Calculated properties

crystal; case; method; remark; result
the reaction MoO2I2* → MoO2I* + I* on Mo(110) precovered with 14.3 Al per nm²; 1.12 nm² cell; rev-vdW-DF2; "this method missed its lab check on clean surfaces' barriers; it may split as it lands"; activation energy from the adsorbed reactant 0.39 eV
the reaction Rh(acac)3* → Rh(CH3C(O)CHC(CH2)O)(acac)2* + H* on Rh(211) precovered with 10.1 H per nm²; 1.78 nm² cell, acac: acetylacetonate; rev-vdW-DF2; this method missed its lab check on clean surfaces' barriers; "activation energy from the adsorbed reactant 0.63 eV; ΔETS relative to the clean surface (gas-phase reference for both) 0.91 eV"
SiHF2* → SiHF* + F* on Ir(100); -; r2SCAN+rVV10//rev-vdW-DF2; "the same calculation in rev-vdW-DF2 missed its lab check; only an estimate, as no saddle converged; further bonds break past the saddle; the top lies below the separated reactants or products"; activation energy from the adsorbed reactant 0.51 eV
splitting of chemisorbed CH3CCHC(CH2)O into adsorbed CH2CCHC(CH2)O and a hydrogen adatom on Al-terminated NiAl(100); -; r2SCAN+rVV10//rev-vdW-DF2; the same calculation in rev-vdW-DF2 missed its lab check; activation energy from the adsorbed reactant 0.65 eV